DFT results

According to WC, Y$_{2}$ScNbO$_{7}$ (Cmcm) has a computed E$_{g}$ of 2.88 eV. At the MACE-MPA-0 (machine-learned potential) level, Cd3MgS2Se2 (Cmmm) (+1% uniaxial strain along [010]) shows an elastic strain energy of 0.550 meV per atom and a tension-positive uniaxial stress of 0.800 GPa. According to HLE17, LaRu2GeSi (I4mm) (+2.25% biaxial strain in the (001) plane, other dimensions held) has a near-Fermi-level density of states (DOS, window half-width ≈ 0.2 eV) of 0.565 states/eV per atom. At the DFT-LDA level, Hf$_{5}$Mn$_{4}$Fe (P4/mmm) shows a total magnetic moment per atom of 0.00 μ_B/atom. According to rVV10, CHP$_{5}$O$_{3}$ (Cc) has an effective mass of electrons of 1.21 m0. At the HSE level, Pt5Sn2 (P4/mmm) (+1% uniaxial strain along [110]) shows a near-Fermi-level density of states (DOS, window half-width ≈ 0.2 eV) of 0.161 states/eV per atom. According to r²SCAN, Pt$_{7}$Co$_{4}$ (P$\bar{1}$) has a degree of spin polarisation around E$_{F}$ of -47.83 % and a largest local spin magnetic moment μ$_{spin}$ of 2.185 μ_B. At the PBE0 level, MgAlInHfO$_{6}$ (R3) shows a computed E$_{g}$ of 6.15 eV. According to HSE, Mn$_{2}$Ti$_{2}$CSi$_{2}$ (I4/mmm) has a near-Fermi-level density of states (DOS, window half-width ≈ 0.2 eV) of 0.356 states/eV per atom, a degree of spin polarisation around E$_{F}$ of -30.49 % and a largest local spin magnetic moment μ$_{spin}$ of 3.297 μ_B. At the PBE+U level, RbFeZn$_{3}$F$_{9}$ (P$\bar{6}$c2) shows a largest local spin magnetic moment μ$_{spin}$ of 3.790 μ_B. At the HSEsol level, CaNiO$_{2}$ (Pmmn) (at p = 2 GPa) shows a total magnetic moment per atom of 0.50 μ_B/atom. According to r²SCAN, Ru$_{4}$Ni$_{5}$ (I4/m) has a near-Fermi-level density of states (DOS, window half-width ≈ 0.2 eV) of 1.219 states/eV per atom, a degree of spin polarisation around E$_{F}$ of -31.65 % and a largest local spin magnetic moment μ$_{spin}$ of 0.822 μ_B.